Calculated properties

Calculations on CaCo [P63/mmc, no. 194] with r2SCAN yield a volume of 22.8 A^3/atom.